Simulation summary

formula  symmetry  case  method  remark  ΔE_f [eV/atom]
NiFe2  Fm-3m, no. 225  -  GGA-PBE  -  0.46
Cd4CCl4  I4/mmm, no. 139  -  PET-OMAD-S (machine-learned potential)  -  -0.32
Mg3Cd2ZnSe6  P1, no. 1  P1 ordered phase, 50% dissimilar pairs  SevenNet-0+D3(BJ) (machine-learned potential)  -  -0.91
Ga5AlN6  R3, no. 146  -  DFT-LDA  doubtful: it includes the strain energy of another functional's geometry  -0.88
Ga3InN4  P3m1  -  r²SCAN  -  -0.45
Nb4SbAsP2  Pc  -  GGA-PBE  doubtful: it includes the strain energy of another functional's geometry  -0.67
Ge2CO6  C222, no. 21  -  revPBE  doubtful: it includes the strain energy of another functional's geometry  -0.97
ordered Si0.5Ge0.25Sn0.25  P-6m2, no. 187  -  r²SCAN  -  0.13